DFT results

ZrHf2SSe5 (P3m1), -0.5% uniaxial strain along [11-20]; rVV10; atomic volume 25.3 Å3/atom
Pb4MgSe5 (Immm, orthorhombic); PET-MAD-S 1.6 (machine-learned potential); E_form -0.81 eV/atom
Hg4Se3Te (R-3m); HISS (remark: doubtful); density of states within about 0.2 eV of the Fermi energy 0.361 states/eV per atom
V2YLaO8 (I-4m2, tetragonal); DFT-PBEsol; average lattice thermal conductivity at 300 K 5.648 W/m·K; κL perpendicular to c at 300 K 5.154 W/m·K; c-axis phonon thermal conductivity κph at T = 300 K 6.638 W/m·K; direction-averaged lattice contribution to the thermal conductivity at 300 K with every element isotopically pure 5.652 W/m·K; average high-frequency dielectric constant 4.308; directionally averaged long-wavelength refractive index 2.075